Calculated properties

r²SCAN run on quartz (SiO2) (P3_221), C-vacancy pair (C_Si–V_Si), charge 0, C1 symmetry, local vibrational mode: the 3rd highest of 5, in a phonon gap (remark: may depend on the cell's size and k-points) finished: proportion of the vibrational mode's kinetic energy localised on the oxygen of the defect = 0.05, fraction of the mode's kinetic energy on a nearby Si atom (larger contribution of 2 such atoms) = 0.03, fractional contribution of a nearby silicon atom to the kinetic energy of the mode (lesser of 2 such contributions) = 0.02, angle between the c axis and the displacement of the defect C atom = 38 deg
r²SCAN run on 4H-SiC (P63mc), Si on C's site next to interstitial O, 4H polytype, charge 0, C1 symmetry, local vibrational mode: the highest of 3 found about its light atoms, an asymmetric Si-O-Si stretch (remark: the structure changed as it relaxed) finished: proportion of the vibrational mode's kinetic energy localised on the oxygen of the defect = 0.75, kinetic energy fraction of the mode localized on a Si neighbor at 1.58 Å from the defect O = 0.10, proportion of the vibrational mode's kinetic energy localised on the silicon of the defect = 0.08, angle between the c axis and the displacement of the defect O atom = 69 deg
r²SCAN run on Si, B-F pair (B_Si–F_i), charge 0, C1 but nearly Cs symmetry, local vibrational mode: the 3rd highest of 4 finished: proportion of the vibrational mode's kinetic energy localised on the boron of the defect = 0.78, higher of the kinetic energy distribution (KED) fractions for the 2 silicon atoms 2.09 Å from the defect's boron = 0.09, squared amplitude of the normalised mass-weighted eigenvector on a Si atom 2.09 Å from the defect B, smaller of 2 such values = 0.09, displacement angle θ relative to ⟨110⟩ (defect B) = 1 deg
r²SCAN run on baddeleyite (ZrO2), C-H pair (C_O–H_i), charge +3, at a 3-fold site of O, C1 symmetry, local vibrational mode: the 3rd highest of 5, a bend or wag of H across its bond to C finished: proportion of the vibrational mode's kinetic energy localised on the hydrogen of the defect = 0.75, proportion of the vibrational mode's kinetic energy localised on the carbon of the defect = 0.16, squared amplitude of the normalised mass-weighted eigenvector on one O atom at a distance of 1.46 Å from the defect C = 0.06, squared amplitude of the normalised mass-weighted eigenvector on one O atom at a distance of 1.44 Å from the defect C = 0.02